First-principles data

Within r²SCAN+U+rVV10, Cu7MgO8 (space group P-1) is found to have a calculated bandgap of 1.3 eV.

Within r2SCAN meta-GGA, Co2NiCuBe3 (space group I4mm) is found to have a total magnetic moment per atom of 0.5 μB/atom.

Within r2SCAN meta-GGA, Mn7B3 (space group P63mc) is found to have a total magnetic moment per atom of 0.7 μB/atom.

Within diffusion Monte Carlo on cohesion (with LDA's fixed nodes, against r²SCAN), RbSrBr3 (space group #63) is found to have a DMC correction to the cohesive energy of 0.11 eV per atom.

Within DFT (PBEsol), MnNb15O11 (space group #123) is found to have a total magnetic moment per atom of 0.0 μB/atom.

Within HSE06 hybrid DFT, orthorhombic Bi2SiO5 (space group #36) is found to have a calculated direct band gap of 4.02 eV.

Cu3Au-type MnPd3 was studied in r2SCAN meta-GGA, where its modulus of elasticity in shear equals 56 GPa and its Young's modulus E equals 150 GPa.

Within r²SCAN+U, BaFe4O7 (space group #59) is found to have an E_form of -1.9 eV per atom.

Within r2SCAN meta-GGA, Ba3Mn4Hg2As4 (space group I4/mmm) is found to have a V/N of 26 Å3/atom.

Within r2SCAN meta-GGA, TiCrGe (space group P4/nmm) is found to have an E_form of -0.5 eV per atom.

spinel CdCr2S4 (space group Fd-3m) was studied in r2SCAN meta-GGA, where its modulus of elasticity in shear equals 34 GPa and its Young's modulus E equals 92 GPa.

The (1 1 0) surface plane of Sc2RhIr11Sn2B2 (space group #8) was studied in r2SCAN meta-GGA, where its specific surface energy equals 2.4 J m-2.

Within r2SCAN meta-GGA, Ru2Cu3 (space group #12) is found to have an E_form of 0.0 eV per atom.

Within DFT (PBEsol), Mg13Rh(CN2)14 (space group P-3m1) is found to have a calculated bandgap of 0.0 eV.

Within r²SCAN+rVV10, SnSF2 (space group #2) is found to have a ρ of 3.99 g cm⁻³, an energy above the convex hull of competing phases of 28 meV per atom and a crystal binding energy relative to isolated atoms of 3.95 eV per atom.

In experiments on CuTe (Pmmn), the cohesive energy is 578 kJ/mol (heats of formation). In experiments on CuTe (orthorhombic, Pmmn), the density is 7.09 g/cm³ (298 K). Within r²SCAN+rVV10, CuTe (space group #194) (non-spin-polarized) is found to have a ρ of 6.21 g cm⁻³, a crystal binding energy relative to isolated atoms of 3.36 eV per atom and a density of states at the Fermi level of 0.461 per eV per atom.